First-principles data

GFN1-xTB (tight binding) gives 2H-WS<sub>2</sub> in P6<sub>3</sub>/mmc (remark: doubtful: it relaxed to a cell whose proportions differ from the given one's by over 8%) a total energy with respect to the R-3m structure of -265.3 meV per atom. TPSS gives CaSi<sub>2</sub> in Fm-3m (remark: doubtful: it includes the strain energy of another functional's geometry) a total energy with respect to the R-3m structure of 872.1 meV per atom. MACE-MPA-0 (machine-learned potential) gives InGaN<sub>2</sub> in Pna2<sub>1</sub> a total energy with respect to the R-3m structure of -386.4 meV per atom. DFT (r2SCAN) gives SiSn in P6<sub>3</sub>mc (remark: doubtful: it includes the strain energy of another functional's geometry) a total energy with respect to the R-3m structure of -70.62 meV per atom.